DFT results

Crystal	Symmetry	System	Functional	Remark	Result
B4P3Sb	Amm2	+0.75% uniaxial strain along [100]	PBE0	-	computed bandgap 1.90 eV
Al4P3As	R3m	at 4 GPa	PET-OMAD-S+D3(BJ) (machine-learned potential)	-	volume 19.6 Å³ per atom
ordered Al0.5In1.5GeS	C2, No. 5	-	LDA	doubtful: the gap is so narrow that the bands may be inverted	hole effective mass (harmonic mean over directions) 0.524 m0
ReWCr10	C2/m	-	PET-OMat-S (machine-learned potential)	-	Hill shear modulus 122.4 GPa; E_VRH 311.3 GPa; ω_max(Γ) of the simulation cell 325.1 cm^-1; mixing enthalpy with respect to Cmmm WCr5 and Cmmm ReCr5 -2.689 meV/atom; Poisson's ratio from the Hill-averaged bulk and shear moduli 0.272; longitudinal sound speed in the polycrystalline material 6.255 km s⁻¹
ordered CdSn0.5Si0.5As2	I-4, No. 82	-	PBEsol+D3(BJ)	-	computed bandgap 0.29 eV
LiNbPtZn	F-43m	-	GGA-PBEsol	-	hole effective mass (harmonic mean over directions) 0.216 m0; Hill shear modulus 76.31 GPa; E_VRH 198.5 GPa; elastic stiffness constant C11 214.7 GPa; elastic stiffness constant C12 142.0 GPa
RhGeO4	Cmmm	+1% uniaxial strain along [010]	GGA-PBEsol	-	volume 10.0 Å³ per atom
BaZrAs2O8	C2/m	-	HSE06	-	volume 16.3 Å³ per atom
ordered MgSn0.5Ge0.5As2	I-4, No. 82	-	GGA-PBEsol	-	enthalpy of formation -0.25 eV atom⁻¹
ordered Sn0.5Ge0.2Si0.3	Imm2, No. 44	-1.6% isotropic strain within the (100) plane	r²SCAN	-	length of lattice vector a 4.307 angstrom; lattice parameter b 4.208 angstrom; c 29.98 angstrom; volumetric mass density 5.032 g/cm3; mean nearest-neighbour (NN) spacing 2.565 angstrom; shortest Si–neighbor distance in the first coordination shell 2.437 angstrom
gray antimony (Sb)	-	-1.5% isotropic strain within the (10-10) plane	HSE12s	-	min. optical phonon freq. at Γ (imag. as negative) 117.1 cm^-1
TaTiZn4	Pmmm, No. 47	fixed ZrTiZn4 cell	HSE06	-	computed bandgap 0.00 eV
MgIrZn	I4mm, No. 107	-	HISS	-	D(E) averaged from about 0.2 eV below to about 0.2 eV above EF 0.197 states/eV per atom; average Fermi velocity 9.656 10⁵ m/s
LaAuGa3	I4mm, No. 107	-	mBEEF	-	enthalpy of formation -0.81 eV atom⁻¹
Ag2WTe4	I-42m, No. 121	-	LDA	-	enthalpy of formation 0.08 eV atom⁻¹
Cd5HgS4Se2	P3m1, No. 156	-	PET-OMAD-S+D3(BJ) (machine-learned potential)	-	K0 61 GPa
MgScNO	P4/mmm, No. 123	under 5 GPa pressure	HSE06	-	computed bandgap 1.94 eV
Cs2LaBiS4	P2/m, No. 10	-	SevenNet-l3i5 (machine-learned potential)	-	volume 32.2 Å³ per atom
Sr2Au4ZnGaIn2	C222, No. 21	-	r²SCAN	-	min. optical phonon freq. at Γ (imag. as negative) 31.45 cm^-1
ordered Fr3OI0.5Br0.5	P-6m2, No. 187	-	r²SCAN	-	min. optical phonon freq. at Γ (imag. as negative) 12.37 cm^-1; mean electronic dielectric constant ε∞ 3.435; static refractive index n(0) averaged over directions 1.853
Y3TiB8	P6/mmm, No. 191	-	GGA-PBEsol	-	D(E) averaged from about 0.4 eV below to about 0.4 eV above EF 0.324 states/eV per atom; Hill shear modulus 171.6 GPa; E_VRH 392.6 GPa; elastic stiffness constant C11 418.9 GPa; elastic stiffness constant C12 44.18 GPa; elastic stiffness constant C13 94.65 GPa
ordered Hf0.5Zr0.5SeTe	P3m1, No. 156	-	optB88-vdW	-	min. optical phonon freq. at Γ (imag. as negative) 10.86 cm^-1
BaInAl3	F222, No. 22	-	HSE06	doubtful	D(E) averaged from about 0.4 eV below to about 0.4 eV above EF 0.231 states/eV per atom
Sn2ZnO3	P2_1/m, No. 11	-	AK13	-	electron effective mass m* 0.50 m0
AuTe2S	Cm, No. 8	-	GGA-PBEsol	-	K0 41 GPa
KSrRhH6	F-43m, No. 216	+3% biaxial strain parallel to (110), zero out-of-plane strain	r²SCAN	-	computed smallest direct gap 3.326 eV
TiRhPtIn	I-4m2, No. 119	-	r²SCAN	-	volume 15.9 Å³ per atom
MgZnGeO4	Imma, No. 74	-	HSE06	-	enthalpy of formation -2.05 eV atom⁻¹
LiCd2AlSe4	I-4, No. 82	under 8 GPa pressure	DD-r²SCANH	-	computed bandgap 3.67 eV
Al3Ga2N4As	R3m, No. 160	-	SevenNet-l3i5 (machine-learned potential)	doubtful: it relaxed to a cell whose proportions differ from the given one's by over 8%; without LO-TO splitting	highest-frequency Γ mode without LO–TO splitting 760 cm^-1
NiPt2Au9	C2/m, No. 12	-	HSE06	-	enthalpy of formation 0.05 eV atom⁻¹
Ca4SbTe2Cl	I4/mmm	-	GGA-PBEsol	-	computed bandgap 1.04 eV